Experimentally, Rh (Fm-3m) has a vacancy formation energy of 1.71 eV. When a neutral single vacancy (Va_{Rh}) in Rh (Fm3̄m, #225) is calculated with RPBE on rescaled r2SCAN geometries (remark: not checked against measurements), the formation energy E_f is 1.72 eV. We ran PBEsol on rescaled r2SCAN geometries on a neutral C vacancy in V2AlC (P63/mmc) (removed C referred to the pure element) (remark: not checked against measurements) and found that its formation energy E_f is 2.65 eV. We ran r2SCAN+rVV10 on rescaled r2SCAN geometries on a neutral vacant Al site (Va_{Al}) in CoAl (Pm3̄m, #221) (Al chemical potential set to that of the pure element) (remark: not checked against measurements; run without spin, though r2SCAN would give the crystal moments) and found that its formation energy E_f is 3.32 eV. Experimentally, Ni (fcc, Fm-3m) has a vacancy formation energy of 1.78 eV. When a neutral single vacancy (Va_{Ni}) in Ni (Fm3̄m, #225) (ferromagnetic phase) is calculated with RPBE (remark: not checked against measurements), the formation energy E_f is 1.36 eV. We ran RPBE on rescaled r2SCAN geometries on a neutral vacant Ta site (Va_{Ta}) in Ta₂C (P3̄m1, #164) (Ta chemical potential set to that of the pure element) (remark: not checked against measurements) and found that its formation energy E_f is 5.14 eV.